Calculated properties

Within DFT-r2SCAN, LuNi5 (P6/mmm) is found to have a shear modulus G of 84 GPa and a modulus of elasticity of 217 GPa.

Within DFT-r2SCAN, HoAgO2 (R-3m) is found to have a shear modulus G of 31 GPa and a modulus of elasticity of 86 GPa.

CaTh2N3F (R-3m) was studied in r²SCAN+rVV10, where its shear modulus G equals 54 GPa and its modulus of elasticity equals 142 GPa.

Nb4AlSb2 (I4/mcm) was studied in DFT-r2SCAN, where its shear modulus G equals 79 GPa and its modulus of elasticity equals 197 GPa.

KTl3Cl4 (Im-3m) was studied in r²SCAN+rVV10, where its shear modulus G equals 14 GPa and its modulus of elasticity equals 36 GPa.

Within DFT-r2SCAN, RbAgCuTaS4 (Ama2) is found to have a shear modulus G of 8 GPa and a modulus of elasticity of 21 GPa.

Within r²SCAN+U, Ti11IrO24 (C2) is found to have a shear modulus G of 63 GPa and a modulus of elasticity of 170 GPa.

Li2ScO2F (Pmmn) was studied in DFT-r2SCAN, where its shear modulus G equals 62 GPa and its modulus of elasticity equals 155 GPa.